Simulation summary

## AsSeCl (P63mc), sheet, 2 layers
HISS results
remark: doubtful
ionization energy: 7.70 eV

## Ta-Pd-Al compound TaPd$_{5}$Al (P4/mmm), neutral tantalum vacancy, 28 atoms per supercell
r²SCAN results
near-Fermi-level density of states (DOS, window half-width ≈ 0.4 eV): 0.287 states/eV per atom